a BaCuSi(10-13) slab (space group P6_3/mmc, no. 194) (alt. termination) was studied in r2SCAN+rVV10, where its surface energy per unit area equals 0.95 J/m2.
Within r²SCAN, SrNb2O4 (space group Pmmn, no. 59) is found to have a mean atomic volume of 13.4 Å³/atom.
Within r2SCAN+rVV10, averaged at 300 K, TlAl3(BO3)4 (space group R32) is found to have an avg. m_h* of 8.06 m0.
TlBaI3 (space group Pnma, no. 62) was studied in an estimate of Ce³⁺'s light (r2SCAN+U ΔSCF and a learned potential's force constants, scaled to measurement), where its est. Ce(III) 5d-to-4f transition energy in emission equals 3.19 eV.
LiCaMnV2(PO4)3 (space group Cc) was studied in r2SCAN+U, where its incompressibility equals 109 GPa.
Within r2SCAN+U, TlAl7Cr7HfSb8O48 (space group C2, no. 5) is found to have a mean atomic volume of 10.3 Å³/atom.
Within GGA-PBEsol, Hf3TeSe (space group I4mm, no. 107) is found to have an enthalpy of formation of -0.80 eV/atom.
Within r²SCAN, a LuAlO3(111) slab (space group P2_1/m, no. 11) is found to have a surface energy per unit area of 1.45 J/m2.